| crystal | space group | case | functional | average DOS within approximately ±0.4 eV of the Fermi level [states/eV per atom] |
|---|---|---|---|---|
| Mo₇W₅ | P2/m, No. 10 | vanadium dopant on a Mo site (site 4 of 4), 1 in every 14 substituted | HSE12 | 0.338 |